{"formula": "cubic BaTiO3", "sg": "No. 221", "xc": "r2SCAN", "highest zone-center phonon frequency of the computed cell [cm^-1]": 749.0}
{"formula": "La3Y2Si2O12", "sg": "No. 12", "xc": "PBEsol", "remark": "doubtful: the cell and its end members may not have kept one structure", "mixing energy relative to Y5Si2O12 and La5Si2O12 in the C2/m structure [meV per atom]": -0.034}
{"formula": "wurtzite BeTe", "case": "+1.5% biaxial strain parallel to (11-20)", "xc": "vdW-DF3-opt1", "volume per atom [Å^3/atom]": 22.8}
{"formula": "LiLaS2", "sg": "No. 141", "xc": "r2SCAN", "electron effective mass [m0]": 0.70}